- copper(I) ferrite (CuFeO₂) (I4₁/a, #88): HSE06 hybrid DFT energy of formation -1.23 eV/atom; vs experiment: CuFeO2 (hexagonal): formation enthalpy = -513 kJ/mol, or -1.329 eV/atom (298 K)
- MoSr₂BaSe₆ (P2, #3): r2SCAN meta-GGA energy of formation -1.56 eV/atom
- AlPt₂Mn₂Si (P2₁/m, #11), double counting: fixed, kelvin: 600: r2SCAN+DMFT at 600 K with a fixed double counting, paramagnetic paramagnet's gap by DMFT 0.0 eV, largest instantaneous local moment along one axis by DMFT 3.58 μB
- Zr₃PbO₂ (P-4m2, #115): r2SCAN+rVV10 volume 17.1 Å³/atom
- Sn₃In₂Ni (I4cm, #108), spin polarization neglected: r2SCAN+rVV10 volume 24.2 Å³/atom
- CoFeSi (Pnma, #62): DFT (PBEsol) bulk modulus 240 GPa
- ZrTi3CrMn3Fe4 (Pm), (001) surface: r2SCAN meta-GGA surface energy 2.52 J/m2
- Be3Al2C3 (P3m1): r2SCAN meta-GGA shear modulus 152 GPa, Young's modulus 358 GPa
- MoFeO₃ (R-3, #148): r2SCAN+U bulk modulus 209 GPa
- Mo₃AlO₆ (P-1, #2): r2SCAN meta-GGA net moment 0.00 μB/atom
- Co₁₃Y₃B₂ (P6/mmm, #191): r2SCAN meta-GGA lowest optical vibration at Γ 92 cm⁻¹, highest vibration at Γ, without the longitudinal shift 613 cm⁻¹
- FeCuF₆ (R32, #155): r2SCAN+U net moment per magnetic atom with spins free to turn 0.00 μB
- Pd₄Ni₂Y(100) (Cmmm, #65): DFT (PBEsol) surface energy 1.85 J/m2
- NiSe₄ (R-3, #148): r2SCAN+rVV10 density 5.98 g/cm³, energy above competing phases 132 meV/atom, cohesive energy 3.22 eV/atom, states at Fermi level 0.71 per eV per atom
- WInBiSe₅ (P-3, #147): r2SCAN+rVV10 net moment 0.00 μB/atom
- Co₃Mn (P6₃/mmc, #194): DFT (PBEsol) shear modulus 134 GPa, Young's modulus 335 GPa
- MgMn3O4 (P-43m): r2SCAN meta-GGA energy of formation -2.13 eV/atom
- AlMgPO (Cmc2₁, #36): r2SCAN+rVV10 net moment 0.00 μB/atom
- CuPdVP₂ (Pnma, #62): r2SCAN+rVV10 volume 13.8 Å³/atom
- NbTiAgO₅ (P2₁/c, #14): r2SCAN meta-GGA calculated least direct gap 1.99 eV
- TaCoO₄ (P2₁/c, #14): r2SCAN+U+rVV10 calculated band gap 1.64 eV
- MoVF₇ (Imma, #74): r2SCAN+U largest atomic moment 1.55 μB, magnetisation 0.33 T, lead of parallel spins over the best other order 1 meV per magnetic atom
- lithium manganese(III,IV) oxide (LiMn₂O₄) (P4₃32, #212): r2SCAN+U density 4.26 g/cm³, energy above competing phases 11 meV/atom; vs experiment: LiMn2O4 (spinel, Fd-3m): density = 4.2 g/cm³
- Fe₂Co₃Ca₃O₁₂ (Ia-3d, #230): r2SCAN+U shear modulus 66 GPa, Young's modulus 170 GPa